When wurtzite-derived Mg2SbN3 (space group Cmc21, no. 36) is calculated with PBEsol, the Hill-averaged shear modulus G_H is 58.31 GPa, the polycrystalline Young's modulus (Hill) is 150.8 GPa, the Poisson's ratio ν_H in the Hill approximation is 0.293, the longitudinal wave velocity of the polycrystalline aggregate is 6.778 km s⁻¹ and the shear sound speed (polycrystalline) is 3.668 km s⁻¹.
We ran MACE-MPA-0 (machine-learned potential) on Ga6PNSb4 (space group C222, no. 21) and found that its atomic volume is 24.6 Å3/atom.